Simulation summary

Sc<sub>3</sub>In<sub>3</sub>AlN<sub>7</sub> in R3m, hafnium-on-scandium substitution (Hf<sub>Sc</sub>) (site 1 of 3), 1 out of 9; DFT-PBEsol; substitution energy E<sub>sub</sub>: 0.18 eV